## octafluorocyclobutane adsorbed on hydroxylated rutile SnO2(110), with 4.7 terminal OH and 4.7 bridging OH per nm², coverage 0.78 per nm², intact
r2SCAN+rVV10 results
smallest interatomic distance between non-bonded adsorbate F and surface H atoms: 2.40 Å